RPBE predicts that Pd diffusion in fcc Rh (bulk) (remark: the same calculation in r2SCAN missed its lab check) has a substitutional Pd energy relative to the most stable Pd site there of 0.00 eV and a relative energy of the substitutional Pd–vacancy pair on Rh sites, referenced to the most stable Pd state there of 1.59 eV.